{"formula": "F-terminated amorphous HfO2 (6.7 F nm⁻²)", "case": "MoCl5 adsorbed on a full inhibitor layer of butanethiol (bound by BuSH + F* → C4H9S* + HF; 4.2 per nm²), 1.19 nm² cell", "xc": "transition-state theory on rev-vdW-DF2//r2SCAN+rVV10", "remark": "not checked against measurements; one patch of a glass that a learned potential made; the slab has a lower form; with estimated vibrations", "Arrhenius activation energy of molecular desorption (400 °C) [eV]": 0.55, "log10 of the rate constant of molecular desorption in s⁻¹ (250 °C)": 11.2, "log10 of the rate constant of molecular desorption in s⁻¹ (400 °C)": 12.4, "log10 of the rate constant of molecular desorption in s⁻¹ (550 °C)": 13.2}
{"formula": "bare W(110)", "case": "reaction C2H6Si* → CH3* + CH3Si* at a full inhibitor layer of dichlorodimethylsilane (bound by SiMe2Cl2 → SiC2H6* + 2 Cl*; 2.0 per nm²), 1.48 nm² cell", "xc": "rev-vdW-DF2//r2SCAN+rVV10", "remark": "r2SCAN+rVV10 missed its lab check on layers' densities and losses; other bonds change too; the products may lie far above their lowest places", "reaction energy (to the adsorbed products) [eV]": -0.08}
{"formula": "pristine Ru(0001)", "case": "reaction RuO4 → RuO4* (between the inhibitors) at a full inhibitor layer of butanoic acid (bound by nPrCOOH → C4H7O2* + ½ H2; 6.3 per nm²), 1.57 nm² cell", "xc": "rev-vdW-DF2//r2SCAN+rVV10", "remark": "not checked against measurements; the adsorbed precursor is ionized, so this holds only at about one per cell; the inhibitors move aside, over an unknown barrier; the top may be a constrained point on the way into the layer", "activation barrier (from the adsorbed state) [eV]": 2.63}
{"formula": "pristine Cu(111)", "case": "reaction Ru(tmm)(CO)3 → Ru(CO)3* + tmm* (Ru(tmm)(CO)3 = tricarbonyl(trimethylenemethane)ruthenium) at a full inhibitor layer of 1,3-diisopropylimidazol-2-ylidene (bound by IiPr → IiPr*; 1.3 per nm²), 1.48 nm² cell", "xc": "rev-vdW-DF2//r2SCAN+rVV10", "remark": "not checked against measurements", "reaction energy (from the separated reactants to the adsorbed products) [eV]": 0.00}
{"formula": "methylated amorphous SiO2 (a model of SiOCH), with 2.8 Si-CH3 and 1.4 OH per nm²", "case": "reaction O-H* + AlHMe2 → O-AlHMe* + CH4 (AlHMe2 = hydridodimethylaluminium) at a full inhibitor layer of (dimethylamino)trimethylsilane (bound by SiMe3(NMe2) + H* → SiC3H9* + C2H7N; 0.7 per nm²), 1.45 nm² cell, gas at 10 Pa", "xc": "transition-state theory on r2SCAN+rVV10", "remark": "not checked against measurements; one patch of a glass that a learned potential made; the slab may have a lower form; with estimated vibrations", "log10 of the net rate per site in s⁻¹, ignoring competing reactions (150 °C)": -8.0, "log10 of the net rate per site in s⁻¹, ignoring competing reactions (250 °C)": -6.8, "log10 of the net rate per site in s⁻¹, ignoring competing reactions (350 °C)": -5.9}
{"formula": "clean TiN (100) facet", "case": "reaction C4H4N* + H2 → pyrrole + H* at a full inhibitor layer of pyrrole (bound by pyrrole → C4H4N* + ½ H2; 3.9 per nm²), 1.78 nm² cell", "xc": "RPBE//r2SCAN+rVV10", "remark": "r2SCAN+rVV10 missed its lab check on layers' densities and losses", "reaction energy (from the separated reactants to the adsorbed products) [eV]": 0.83, "reaction energy (from the separated reactants to the separated products) [eV]": 0.08, "desorption energy of the gaseous product [eV]": -0.75}